DFT results

We ran TM on BaFeP(100) surface (space group P4/nmm, #129) (9.5 Å thick film) and found that its work function is 2.71 eV.
When ordered Zr1.5Ti0.5NbSb (space group I4mm, #107) is calculated with r2SCAN+SOC, the density of states within about 0.4 eV of the Fermi level is 0.676 states/eV per atom and the energy of mixing from Ti2NbSb and Zr2NbSb in the P4/mmm structure is 23.85 meV/atom.